Calculated properties

Q: What does optB88-vdW//rev-vdW-DF2 give for the reaction MoCp2* + O* → Mo(cyclo[CCHCHCHCH])(Cp)* + OH* on Mo(110) (remark: this method puts whole depositions too far uphill)?
A: The reaction energy (each species adsorbed separately) is 0.47 eV.

Q: What does rev-vdW-DF2 give for the reaction Al(C2H5)2(MeCp)* → Al(C2H5)(MeCp)* + C2H5* on Al/Sc-terminated Al3Sc(111) (remark: this method puts whole depositions too far uphill)?
A: The reaction energy (each species adsorbed separately) is -0.09 eV.

Q: What does r²SCAN give for an O atom (bonded to 2 In and 1 Ga; 3.16 Å from the defect) at an O vacancy (charge +2; the missing O was bonded to 1 In, 1 Ga and 1 Zn; nearest metals Zn at 1.9 Å, In at 2.2 Å, Ga at 2.5 Å, Ga at 3.2 Å and Ga at 3.3 Å) in amorphous InGaZnO4 of low density (4.75 g/cm³) (remark: not checked against measurements; a learned potential made the glass; without the cell's charged background, about 0.2 eV higher per unit of positive charge; with the core hole its sign may differ)?
A: The initial-state O 1s binding-energy shift (relative to its element's mean in the defect-free film) is 0.06 eV and the initial-state O 1s binding-energy shift (relative to the same atom without the defect) is 0.38 eV.

Task: estimate the non-spin-polarized r2SCAN+rVV10//rev-vdW-DF2 in VASP result for the reaction CH2NC* + O* → CHNC* + OH* on Ru(0001) (remark: the same calculation in rev-vdW-DF2 missed its lab check; these minima needn't be the lowest).
Answer: forward barrier from the local minimum just before the transition state 1.153 eV and reverse barrier from the local minimum just after the transition state 1.110 eV

Task: estimate the ωB97M-V//ωB97X-D3(BJ) result for the gas-phase dissociation WH2⁺ (rearranged) → WH⁺ + H (remark: not checked against measurements).
Answer: dissociation energy at 0 K 2.52 eV

Task: estimate the PBEsol result for Mn on a lattice site (Mn_Ir) in fcc iridium (remark: this method missed its lab check).
Answer: relaxation volume -2.3 Å³, slope of the formation energy with tensile biaxial strain in the (111) plane 83 meV/% and slope of the formation energy with tensile strain under uniaxial stress along [100] 24 meV/%

Task: estimate the optB88-vdW//rev-vdW-DF2 result for the reaction Ti(C6H6)2(g) + AlH3(N(CH3)3)(g) → TiAl(s) + 11/6 C6H6(g) + N(CH3)3(g) + CH4(g) (remark: this method missed its lab check, putting depositions too far uphill).
Answer: electronic reaction energy -1.62 eV, reaction free energy with each gas at 1 bar (200 °C) -2.59 eV, reaction free energy with each gas at 1 bar (300 °C) -2.83 eV and reaction free energy with each gas at 1 bar (400 °C) -3.07 eV

Task: estimate the PBE0-D3(BJ)//ωB97X-D3(BJ) result for the gas-phase dissociative electron attachment e⁻ + BH(OMe) → BH⁻ + OCH3 (remark: not checked against measurements).
Answer: thermochemical threshold energy at 0 K 4.88 eV

Task: estimate the r2SCAN on r2SCAN+rVV10 geometries result for the reaction Si-N + H2 → Si-H + H-N of one molecule with one Si-N bond in amorphous Si3N4 (at one 1.66 Å bond picked for a low transition state and for a low product, with the attacked Si bonded to 4 N, and the leaving N to 2 Si at an angle of 113° to the bond) (remark: barely checked against measurements; a learned potential made the glass; probably about 0.2 eV too low, to judge by coupled cluster on molecules; the attacked bond doesn't fully break).
Answer: transition-state energy (relative to the free gas and the empty glass) 1.89 eV and activation barrier (from the molecule's lowest state beside the bond) 0.16 eV

Task: estimate the r²SCAN result for an O atom (bonded to 1 In and 3 Zn; to 1 In and 2 Zn without the defect; 2.64 Å from the defect) at interstitial H (charge -1; as H on metal; nearest metals Zn at 1.7 Å, In at 1.9 Å, Zn at 2.5 Å, Ga at 3.0 Å and In at 3.1 Å) in a-In–Ga–Zn–O with cation ratio In:Ga:Zn = 3:1:1 (remark: such values missed their lab check; a learned potential made the glass; usually not the lowest form at this charge).
Answer: quadrupole coupling C_Q of ¹⁷O 4.15 MHz and field-gradient asymmetry η 0.12

Task: estimate the CCSD(T)//ωB97X-D3(BJ) result for the gas-phase dissociative electron attachment e⁻ + AlMe3(SMe2) → AlMe3⁻ + Me2S (remark: not checked against measurements).
Answer: thermochemical threshold energy at 0 K 0.76 eV

Task: estimate the HSE06 on r2SCAN+rVV10 geometries result for a (111)-stacked superlattice of perovskite-structured SrTiO3 and CaTiO3 (1 and 1 cation planes in turn, stress-free, space group Pmn21) (remark: not checked against measurements).
Answer: calculated band gap 3.8 eV

Task: estimate the r2SCAN+rVV10 result for layered hexagonal GaN (layers constrained to be planar) with 33.3% of all cations replaced by Sc, exclusively in alternate basal planes (fully relaxed Ga32Sc16N48 supercell).
Answer: volume per cation site 23.42 Å³ and c/a ratio 1.301

Q: What does r²SCAN give for Pd vacancy in amorphous Pd80Si20 (average over sites) (remark: not checked against measurements; a learned potential made the glass; sites were chosen for an easy hop of the host's atom)?
A: The barrier for a neighbouring Pd atom to hop in is 0.32 eV.

Q: What does r2SCAN+rVV10 give for the reaction O-SiH(NMe2)2* → O-SiH(NMeCH2)* + HNMe2 (hydrogen transfer between ligands; following O-H* + SiH(NMe2)3 → O-SiH(NMe2)2* + HNMe2; the grafted Si is bonded to one O of the surface) on amorphous SiO2 with 4.1 OH/nm² (1.45 nm² simulation cell) (remark: one patch of a glass that a learned potential made)?
A: The H-N distance at the transition state (a bond that the reaction forms) is 1.15 Å, the Si-C distance at the transition state (a bond that the reaction forms) is 2.24 Å, the C-H distance at the transition state (a bond that the reaction breaks) is 1.71 Å, the Si-N distance at the transition state (a bond that the reaction breaks) is 1.84 Å and the lower bound on the transition state's imaginary frequency is 770 cm-1.

Q: What does harmonic transition-state theory on optB88-vdW//rev-vdW-DF2 give for cleavage of hydrogen from surface-bound CH2, with CH and H both staying adsorbed, on Al3Ta(110) terminated by aluminum (remark: the same calculation in rev-vdW-DF2 missed its lab check on barriers)?
A: The log10 of the forward rate constant in s⁻¹ (200 °C) is 4.3, the log10 of the forward rate constant in s⁻¹ (300 °C) is 5.9, the log10 of the forward rate constant in s⁻¹ (400 °C) is 7.0 and the log10 of the backward rate constant in s⁻¹ (300 °C, per site at unit coverages) is 10.5.

Q: What does ωB97M-V//r2SCAN+rVV10 give for the reaction Ru(tmm)(CO)3 → Ru(tmm)(CO)2* + CO (Ru(tmm)(CO)3 = tricarbonyl(trimethylenemethane)ruthenium) at a full inhibitor layer of acetic acid (bound by AcOH + OH* → C2H3O2* + H2O; 4.5 per nm²), less one molecule per cell, on hydroxylated m-ZrO2(-111), bridging OH coverage 4.5 nm⁻² (1.33 nm² periodic slab model) (remark: not checked against measurements)?
A: The reaction energy (from the separated reactants to the adsorbed products) is 0.55 eV and the reaction energy (from the separated reactants to the separated products) is 0.90 eV.

Q: What does r²SCAN give for Na migration by the interstitial mechanism in Cu2O (space group Pn-3m) (path: the lowest for long-range travel, charge +1) (remark: not checked against measurements)?
A: The lowest principal value of the saddle's elastic dipole less the ground state's orientation average (positive if it expands the crystal) is -2.8 eV, the middle principal value of the saddle's elastic dipole less the ground state's orientation average (positive if it expands the crystal) is -2.5 eV and the highest principal value of the saddle's elastic dipole less the ground state's orientation average (positive if it expands the crystal) is 2.5 eV.

Task: estimate the CCSD(T)//ωB97X-D3(BJ) result for ion-pair dissociation of gaseous Ti(NH3) into Ti⁻ and NH3⁺ by electron impact (remark: not checked against measurements).
Answer: thermochemical threshold energy at 0 K 10.86 eV

Q: What does ωB97M-V/SMD//B3LYP-D4 give for the aqueous cleavage of the Si-O bond of Si(CH3)(OH)2-OSi(OH)3 (a cluster model of a low-k organosilicate) by acid hydrolysis with H3O⁺ (3 further explicit waters, etchant at 1 mol/L, associative path) (remark: this method missed its lab check; probably too high, as the hydronium must stay beside the bond)?
A: The Gibbs energy barrier at 25 °C (largest rise from the reactants or any minimum reached first) is 97.2 kJ/mol, the log10 of the Eyring rate per bond in s⁻¹ (25 °C, 1 mol/L of etchant) is -4.2 and the log10 of the second-order Eyring rate constant per bond in L mol⁻¹ s⁻¹ (25 °C, dilute limit) is -4.2.

Q: What does r2SCAN+rVV10//PBE0-D3(BJ) give for the gas-phase reaction CH3CHCO → CH2CHCO + H (remark: not checked against measurements)?
A: The reaction enthalpy at 298 K is 353.1 kJ/mol.

Task: estimate the B2GP-PLYP-D3(BJ)//ωB97X-D3(BJ) result for the gas-phase dissociative ionization e⁻ + GeMeI3 → GeI3⁺ + CH3 + 2 e⁻ (remark: not checked against measurements).
Answer: thermochemical threshold energy at 0 K 10.45 eV

Task: estimate the PBE0-D3(BJ)//ωB97X-D3(BJ) result for the gas-phase electron-impact dissociative ionization GaH(NH3) + e⁻ → H⁺ + Ga(NH3) + 2e⁻ (remark: not checked against measurements).
Answer: thermochemical threshold energy at 0 K 16.35 eV

Q: What does r2SCAN+rVV10 give for orthorhombic Pca2₁ HfO2 (film constrained in plane to the (011) net of the polar phase, biaxially strained by +3%, in its own energetically favored orientation)?
A: The volume per cation site is 34.36 Å³ and the mean in-plane stress (positive if tensile) is 9.9 GPa.